Computed values

DFT (PBEsol) predicts that a lone Sn ad-atom on Cu(100) (remark: the same calculation in r2SCAN+rVV10 missed its lab check on barriers) has a hopping diffusion barrier E_hop along the lowest-barrier direction of 0.495 eV and an exchange-mechanism migration barrier of the adatom at the surface of 0.858 eV.

r²SCAN+rVV10 predicts that a single Mn atom adsorbed on Ta(110) at a biaxial strain of −3% (remark: not checked against measurements) has a hopping diffusion barrier E_hop along the lowest-barrier direction of 0.225 eV.

r²SCAN+rVV10 predicts that a lone Bi ad-atom on Rh(111) (remark: this method missed its lab check on barriers; the slab's magnetism may be an artefact) has a hopping diffusion barrier E_hop along the lowest-barrier direction of 0.178 eV.

DFT (PBEsol) gives a lone V ad-atom on Mo(110) (remark: the same calculation in r2SCAN+rVV10 missed its lab check on barriers; functionals disagree on its spin) a hopping diffusion barrier E_hop along the lowest-barrier direction of 0.412 eV.